Computed values

| compound | space group | functional | volume [Å³ per atom] |
|---|---|---|---|
| ZnN2 | P6/mmm | PBEsol | 13 |
| In2S | R-3m, No. 166 | SOGGA | 24 |